Relaxed structures from a DFT study of a free-standing 0.48 nm thick (110) film of ZrSi2 (Cmcm); 8 atomic layers, both faces Si-terminated and cut 0.37 Å above the next Si layer

They can include metastable forms, forms that only their symmetry keeps from distorting, and reference structures, such as a clean host or a free molecule. Many lattices were held, and may come from another functional.

A film (6 Si and 2 Zr atoms), relaxed in PBEsol:
8
Lattice="3.664 0 0 0 7.6568 0 0 0 19" pbc="T T F"
Si 0.916 7.418 7.555
Si 2.748 5.999 7.976
Si 0.916 3.53 8.793
Zr 2.748 1.369 8.874
Zr 0.916 6.288 10.126
Si 2.748 4.126 10.207
Si 0.916 1.658 11.024
Si 2.748 0.239 11.445

A film (6 Si and 2 Zr atoms), relaxed in r2SCAN:
8
Lattice="3.664 0 0 0 7.6568 0 0 0 19" pbc="T T F"
Si 0.916 7.529 7.434
Si 2.748 6.156 7.59
Zr 2.748 1.256 8.927
Si 2.748 4.459 9.236
Si 0.916 3.198 9.764
Zr 0.916 6.401 10.073
Si 0.916 1.501 11.41
Si 2.748 0.128 11.566
